First-principles data

* CaHfN$_2$ (R$\bar{3}$m): r2SCAN Ca-projected ⟨ω$_{ph}$⟩ 252 cm^-1, Hf-projected ⟨ω$_{ph}$⟩ 145 cm^-1, N-projected ⟨ω$_{ph}$⟩ 468 cm^-1
* SrErCuS$_3$ (Cmcm), positive charge carriers (holes): HSE06 thermopower at 600 K for a doping level of 1e+18 cm⁻³ 658 μV K⁻¹, thermopower at 600 K for a doping level of 1e+19 cm⁻³ 460 μV K⁻¹, thermopower at 600 K for a doping level of 1e+20 cm⁻³ 267 μV K⁻¹, thermopower at 600 K for a doping level of 1e+21 cm⁻³ 107 μV K⁻¹
* barium tetrafluoroborate (Ba(BF$_4$)$_2$) (C2/m): r2SCAN static dielectric constant 6.6
* La2Si2O7 (P1), holes: r²SCAN + spin-orbit coupling (remark: The holes are so heavy that they may hop rather than move in bands, which the calculation assumes) thermopower at 600 K for a doping level of 1e+18 cm⁻³ 772 μV K⁻¹, thermopower at 600 K for a doping level of 1e+19 cm⁻³ 574 μV K⁻¹, thermopower at 600 K for a doping level of 1e+20 cm⁻³ 375 μV K⁻¹, thermopower at 600 K for a doping level of 1e+21 cm⁻³ 175 μV K⁻¹
* CaSc2ZrO6 (R3): r2SCAN (remark: signs depend on the cell's orientation) piezoelectric modulus d$_{11}$ -1.8 pC/N, piezoelectric modulus d$_{14}$ 1.1 pC/N, piezoelectric modulus d$_{15}$ 2.9 pC/N, piezoelectric modulus d$_{22}$ 0.4 pC/N, piezoelectric modulus d$_{31}$ -0.7 pC/N, piezoelectric modulus d$_{33}$ 4.5 pC/N
* AgMg$_2$WO$_6$ (P1): r²SCAN and HSE06 piezoelectric stress coefficient e$_{33}$ maximized over crystal orientation 1.94 C/m², max. longitudinal piezo coefficient d 17.4 pC/N, largest piezoelectric shear constant d 40.7 pC/N, absolute value of the hydrostatic piezoelectric modulus d$_h$ 4.5 pC/N, longitudinal piezoelectric g constant maximised over direction 88.8 mV m/N, highest electromechanical coupling constant K² (thickness mode) 8.1 %
* δ-Ni$_5$Ga$_3$: r2SCAN unscreened plasma frequency 4.1 eV, rms Fermi velocity √⟨v_F²⟩ 0.40 ×10⁶ m/s, Allen–Dynes logarithmically averaged phonon energy 18 meV, λ-weighted rms phonon frequency √⟨ω²⟩ 21 meV, EPC constant λ × second moment of the phonon energy ⟨ω²⟩ 79 meV², energy below which phonons contribute 50% of the EPC constant λ 19 meV
* YbF3 (Pnma): r2SCAN nearest-neighbour Yb–F distance 2.17 Å
* BaSrCa$_2$Sb$_2$O (I4mm), T = 600 K: r²SCAN+rVV10 ω at 50% κ$_{ph}$ accumulation 46 cm^-1, ω at 90% κ$_{ph}$ accumulation 159 cm^-1
* lead tetrafluoride (PbF$_4$) (I4/mmm): r²SCAN+rVV10 vibrational free energy at 50 K 44 meV/atom, vibrational free energy at 100 K 40 meV/atom, vibrational free energy at 200 K 23 meV/atom, vibrational free energy at 298 K -4 meV/atom, vibrational free energy at 600 K -126 meV/atom, vibrational free energy at 1000 K -345 meV/atom
* pertechnetyl fluoride (TcO$_3$F) (P2$_1$/c), negative charge carriers (e⁻): r²SCAN + spin-orbit coupling thermopower at 900 K for a doping level of 1e+18 cm⁻³ -816 μV K⁻¹, thermopower at 900 K for a doping level of 1e+19 cm⁻³ -617 μV K⁻¹, thermopower at 900 K for a doping level of 1e+20 cm⁻³ -419 μV K⁻¹, thermopower at 900 K for a doping level of 1e+21 cm⁻³ -221 μV K⁻¹
* NiHfTeO$_6$ (P$\bar{3}$1c): r²SCAN+U and HSE06 electronic contribution to the dielectric constant 3.99, ε$_{ion}$ 8.81, n 2.00, optical anisotropy Δn 0.189, reflectance in the transparent region below the gap 0.111, α$_{el}$ 12.5 Å³ per formula unit
* beta-sodium thiophosphate: r2SCAN (remark: signs depend on the cell's orientation) piezoelectric constant e$_{14}$ -1.00 C/m²
* Rb2CuCl4 (Cmce): r²SCAN+rVV10 RMS atomic displacement (Cl, a axis, 298 K) 0.146 Å, rms displacement of Cl along the b axis at 298 K 0.155 Å, square root of the c-axis mean-square displacement (MSD) of Cl at 298 K 0.155 Å
* 4H-tin disulfide: r²SCAN and r²SCAN+rVV10 (remark: signs depend on the cell's orientation) linear EO (Pockels) coefficient r$_{51}$ 1.00 pm/V, linear EO (Pockels) coefficient r$_{33}$ 0.96 pm/V, linear EO (Pockels) coefficient r$_{13}$ 0.67 pm/V
* CuAlTeS (I2$_1$2$_1$2$_1$), T = 300 K: r2SCAN median MFP of heat-carrying phonons 110 nm, median group velocity v$_g$ of the heat carriers 2.3 km/s, median relaxation time τ of the heat carriers 44 ps